DFT results

Q: What does GGA-PBEsol give for the (11-20) facet of Al2As5GaIn2 in No. 160 (t_film = 8.3 Å)?
A: The mean distance to the nearest neighbour is 2.478 Å, the distance between the film's outermost nuclei is 7.086 Å and the shortest distance between two atoms is 2.435 Å.

Task: estimate the GGA-PBE result for the (110) facet of indium(III) antimonide (t_film = 14.1 Å).
Answer: mean distance to the nearest neighbour 2.859 Å, distance between the film's outermost nuclei 12.33 Å and shortest distance between two atoms 2.844 Å